First-principles data

Hf3SnSe4Te4, 2D sheet by rSCAN (remark: doubtful) -> electronic density of states near the Fermi level (within about 0.2 eV) 0.211 states/eV per atom
InGaNAs in Pmm2 by DFT-PBE -> electronic density of states near the Fermi level (within about 0.2 eV) 0.242 states/eV per atom, Fermi velocity averaged over the Fermi surface 5.182 10⁵ m/s
FeCoNi in P3m1, uniaxial strain ε = +2% along [0001] by DFT-PBEsol -> electronic density of states near the Fermi level (within about 0.2 eV) 1.219 states/eV per atom, Fermi velocity averaged over the Fermi surface 2.528 10⁵ m/s, spin polarisation of the electronic states near the Fermi level -61.64 %, largest single-site spin moment (m_max) 2.362 μ_B, energy relative to the unstrained structure 4.053 meV atom⁻¹, uniaxial tensile stress (negative in compression) 6.678 GPa
W4MoN5 in P-6m2 by DFT (r2SCAN) -> electronic density of states near the Fermi level (within about 0.2 eV) 0.520 states/eV per atom